{"compound": "PdNiGeSi", "space_group": "Pm", "system": "+1.6% uniaxial strain along [100]", "method": "PBEsol", "remark": "doubtful: the k-mesh, or the interpolation on it, may be too coarse", "strain energy Es [meV atom⁻¹]": 0.972, "longitudinal stress in uniaxial tension (+) or compression (−) [GPa]": 0.397}
{"compound": "orthorhombic Cu₂NiO₄", "space_group": "Imma", "system": "-1% biaxial strain in the (001) plane", "method": "MACE-MPA-0 (machine-learned potential)", "remark": "doubtful: it relaxed to a cell whose proportions differ from the given one's by over 8%", "strain energy Es [meV atom⁻¹]": 0.822, "mean in-plane stress σ∥ (positive = tensile) [GPa]": -1.309}
{"compound": "monoclinic Pt₄SiGe₃", "space_group": "Pm", "system": "+3% biaxial strain in the (001) plane, other dimensions held", "method": "PET-MAD-S 1.6 (machine-learned potential)", "strain energy Es [meV atom⁻¹]": 27.47, "mean in-plane stress σ∥ (positive = tensile) [GPa]": 8.390}
{"compound": "tetragonal Mn₂GaAlGe₂", "space_group": "P4mm", "system": "-2.4% biaxial strain in the (110) plane, other dimensions held", "method": "LDA", "remark": "doubtful: it includes the strain energy of another functional's geometry", "strain energy Es [meV atom⁻¹]": -3.040}
{"compound": "WMoS2Se2", "space_group": "P3m1", "system": "-0.75% biaxial strain in the (0001) plane", "method": "vdW-DF-C09", "remark": "doubtful: it includes the strain energy of another functional's geometry", "strain energy Es [meV atom⁻¹]": 3.957}
{"compound": "ZrS₂", "system": "sheet, +2.4% uniaxial strain in its plane, at right angles to a shortest lattice vector", "method": "MACE-MPA-0 (machine-learned potential)", "strain energy Es [meV atom⁻¹]": 4.708, "σ2D (uniaxial, tensile positive) [N/m]": 1.563}
{"compound": "orthorhombic Si₂GeSn", "space_group": "Pmm2", "system": "-0.8% biaxial strain in the (001) plane", "method": "SevenNet-l3i5 (machine-learned potential)", "strain energy Es [meV atom⁻¹]": 1.089, "mean in-plane stress σ∥ (positive = tensile) [GPa]": -0.891}
{"compound": "cubic Al₄SbAs₃", "space_group": "P4̄3m", "system": "+2.25% biaxial strain in the (001) plane", "method": "PBE", "strain energy Es [meV atom⁻¹]": 7.302, "mean in-plane stress σ∥ (positive = tensile) [GPa]": 2.049}
{"compound": "orthorhombic Ge₄Si", "space_group": "Imma", "system": "-1.5% biaxial strain in the (010) plane", "method": "GFN1-xTB (tight binding)", "strain energy Es [meV atom⁻¹]": 4.558, "mean in-plane stress σ∥ (positive = tensile) [GPa]": -2.003}
{"compound": "willemite-II Si₃N₄", "space_group": "I4̄3d", "system": "+2% biaxial strain in the (001) plane, other dimensions held", "method": "GFN1-xTB (tight binding)", "strain energy Es [meV atom⁻¹]": 12.06, "mean in-plane stress σ∥ (positive = tensile) [GPa]": 8.899}
{"compound": "cubic MgCdCo₄O₈", "space_group": "F4̄3m", "system": "+1.5% biaxial strain in the (110) plane", "method": "PBE", "strain energy Es [meV atom⁻¹]": 3.967, "mean in-plane stress σ∥ (positive = tensile) [GPa]": 4.320}
{"compound": "monoclinic PdNi₃Si₄", "space_group": "Pm", "system": "+2.25% biaxial strain in the (100) plane, other dimensions held", "method": "GFN1-xTB (tight binding)", "remark": "doubtful: it relaxed to a cell whose proportions differ from the given one's by over 8%", "strain energy Es [meV atom⁻¹]": 9.040, "mean in-plane stress σ∥ (positive = tensile) [GPa]": 3.856}